DFT results

At the r2SCAN+rVV10 level, Ba3Pb2Sn2Ge2 [P-1, #2] shows a bulk modulus B_0 of 41 GPa.

At the r2SCAN+rVV10 level, Mo2TeS7 [P1, #1] shows a bulk modulus B_0 of 24 GPa.

According to r2SCAN meta-GGA, Sc3Pt3SiP2 [P-62m, #189] has a bulk modulus B_0 of 169 GPa.

At the r2SCAN meta-GGA level, Ca2Cu5Co4AuGe4O24 [P222] shows a bulk modulus B_0 of 220 GPa.

According to r2SCAN meta-GGA, niobium (Nb) [Im-3m, #229] has a bulk modulus B_0 of 176 GPa. Measurements on it find a bulk modulus of 170.2 GPa (bcc).

At the r2SCAN meta-GGA level, RbCo3Ru4O12 [Im-3] shows a bulk modulus B_0 of 231 GPa.

At the r2SCAN meta-GGA level, Mn2Fe3Ge [P63/mmc, #194] shows a bulk modulus B_0 of 123 GPa.

At the r2SCAN+U level, La2CuCrO6 [P-1, #2] shows a bulk modulus B_0 of 156 GPa.